DFT results

compound & system & method & shortest Pb–Se separation, defect charge +1 [Å] & off-center distance of the Pb dopant, charge state +1 [Å] & shortest Pb–Se separation, defect charge -1 [Å] & off-center distance of the Pb dopant, charge state -1 [Å] \\
\hline
monoclinic arsenic triselenide & arsenic-site lead, on the 4e site with 3 Se neighbours at a mean 2.43 Å & DD-RSH-CAM & 2.80 & 0.70 & 2.76 & 0.41 \\